Simulation summary

DFT (PBEsol) predicts that a sheet of Al3In2GaSe6 has an energy of mixing from In5GaSe6 and Al5GaSe6 as such sheets of -10.87 meV/atom.